Simulation summary

We ran r2SCAN on the (100) facet of tetragonal GaCoMn₄ (P4₂/mmc, no. 131) and found that its surface energy is 1.69 J/m².

We ran r2SCAN on the (001) surface of MnFe3PtB4 (P42mc) and found that its surface energy is 2.21 J/m².

We ran r2SCAN on the (101̄2) facet of hexagonal BiLa₂S (P6₃/mmc, no. 194) and found that its surface energy is 0.78 J/m².

When the (112) facet of tetragonal Be₂SiC₂ (P4̄m2, no. 115) is calculated with r2SCAN+rVV10, the surface energy is 2.19 J/m².

We ran r2SCAN+rVV10 on the (110) facet of pyrite-type FeSe₂ (spin-unpolarized) and found that its surface energy is 1.52 J/m².

When the (101) facet of tetragonal AlBN₂ (I4̄2d, no. 122) is calculated with r2SCAN, the surface energy is 2.54 J/m².

We ran r2SCAN on the (031) facet of orthorhombic Cr₆Ti₅MgGe₆ (Amm2, no. 38) and found that its surface energy is 1.85 J/m².

We ran r2SCAN on the (110) facet of orthorhombic TmB₁₂C₂ (Imma, no. 74) and found that its surface energy is 2.39 J/m².

When the (201) facet of orthorhombic Ti₃BO (Pnma, no. 62) is calculated with PBEsol, the surface energy is 2.50 J/m².

We ran r2SCAN on the (211) facet of cubic Pd₃Co₂Fe₁₁ (Pm3̄m, no. 221) and found that its surface energy is 2.31 J/m².

We ran r2SCAN on the (331) facet of cubic AlNiSb (F4̄3m, no. 216) (spin-unpolarized) and found that its surface energy is 0.93 J/m².

When the (101̄0) facet of trigonal Nb₇S₈ (P3m1, no. 156) is calculated with r2SCAN, the surface energy is 1.10 J/m².

We ran r2SCAN on the (0001) surface of Ni9Ge (R-3m) and found that its surface energy is 1.61 J/m².

We ran r2SCAN+rVV10 on the (10-14) surface of La2Th3 (R-3m) and found that its surface energy is 1.16 J/m².

When the (213) facet of tetragonal FeNb₂ (I4/mmm, no. 139) is calculated with r2SCAN, the surface energy is 2.56 J/m².

When the (20-23) surface of Co2BeB (P-6m2) is calculated with r2SCAN, the surface energy is 2.19 J/m².